DFT results

Co on Si's site in 4H-SiC [P63mc] (in its lowest form at each charge) was studied in DD-r2SCAN (remark: not checked against measurements), where its lowest of the three principal elastic dipole components, charge -2, Fermi level pinned to the VBM (positive = lattice dilation) equals 5.1 eV, its middle of the three eigenvalues of the elastic dipole P, charge state q = -2, Fermi level pinned at the VBM, P > 0 for expansion equals 5.1 eV and its P1 in the -2 charge state for EF = Ev (elastic dipole principal values ordered P1 ≥ P2 ≥ P3, positive for dilatation of the crystal) equals 13.6 eV. Within DD-r2SCAN, a vacancy–Si defect pair (V_{Al}–Si_{Al}) in α-aluminum oxide (in its lowest form at each charge) (remark: the supercell may bias an open shell's anisotropy; not checked against measurements) is found to have a lowest of the three principal elastic dipole components, charge -1, Fermi level pinned to the VBM (positive = lattice dilation) of -2.8 eV, a middle of the three eigenvalues of the elastic dipole P, charge state q = -1, Fermi level pinned at the VBM, P > 0 for expansion of -0.5 eV and a P1 in the -1 charge state for EF = Ev (elastic dipole principal values ordered P1 ≥ P2 ≥ P3, positive for dilatation of the crystal) of 2.5 eV. Within DFT (r2SCAN), a Ti–N defect pair (Ti_{Hf}–N_{O}) in m-hafnia (in its lowest form at each charge) (remark: the supercell may bias an open shell's anisotropy; not checked against measurements) is found to have a lowest of the three principal elastic dipole components, charge +2, Fermi level pinned to the VBM (positive = lattice dilation) of -6.4 eV, a middle of the three eigenvalues of the elastic dipole P, charge state q = +2, Fermi level pinned at the VBM, P > 0 for expansion of -3.2 eV and a P1 in the +2 charge state for EF = Ev (elastic dipole principal values ordered P1 ≥ P2 ≥ P3, positive for dilatation of the crystal) of 1.3 eV. A B interstitial defect in GaN (gallium(III) nitride) (in the lowest form on its migration path) was studied in DFT (PBEsol) (remark: a rival form or path lies close; not checked against measurements), where its lowest of the three principal elastic dipole components, charge +3, Fermi level pinned to the VBM (positive = lattice dilation) equals 13.4 eV, its middle of the three eigenvalues of the elastic dipole P, charge state q = +3, Fermi level pinned at the VBM, P > 0 for expansion equals 16.8 eV and its P1 in the +3 charge state for EF = Ev (elastic dipole principal values ordered P1 ≥ P2 ≥ P3, positive for dilatation of the crystal) equals 16.8 eV. Ti on Al's site in wurtzite AlN [P63mc] (in its lowest form at each charge) was studied in hybrid DFT (HSE06) (remark: not checked against measurements), where its algebraically smallest eigenvalue of Pij, the elastic dipole tensor, in the 0 charge state (positive if the crystal expands) equals 3.4 eV, its median of the three elastic dipole tensor eigenvalues for the defect with charge 0 (positive when the crystal tends to expand) equals 7.2 eV and its largest principal value of the elastic dipole tensor in charge state 0 (positive for lattice expansion) equals 9.1 eV. Se replacing O in monoclinic zirconium dioxide (in its lowest form at each charge) was studied in DD-r2SCAN (remark: not checked against measurements), where its algebraically smallest eigenvalue of Pij, the elastic dipole tensor, in the 0 charge state (positive if the crystal expands) equals -2.6 eV, its median of the three elastic dipole tensor eigenvalues for the defect with charge 0 (positive when the crystal tends to expand) equals 10.1 eV and its largest principal value of the elastic dipole tensor in charge state 0 (positive for lattice expansion) equals 28.2 eV. Vanadium (V, which isn't a vacancy) on Co's site in B20 CoSi [P213] was studied in DFT (r2SCAN) (remark: not checked against measurements), where its minimum principal component of the elastic dipole tensor (positive = expansive) equals 10.3 eV, its second-largest principal component of the elastic dipole tensor (positive if the defect expands the lattice) equals 10.3 eV and its largest principal value of the elastic dipole tensor (positive for lattice expansion) equals 14.2 eV. Within hybrid DFT (HSE06), In on Ga's site in InGaZnO4 [P2/m] (with its cations ordered, in its lowest form at each charge) (remark: not checked against measurements) is found to have an algebraically smallest eigenvalue of Pij, the elastic dipole tensor, in the 0 charge state (positive if the crystal expands) of 8.4 eV, a median of the three elastic dipole tensor eigenvalues for the defect with charge 0 (positive when the crystal tends to expand) of 9.9 eV and a largest principal value of the elastic dipole tensor in charge state 0 (positive for lattice expansion) of 10.0 eV.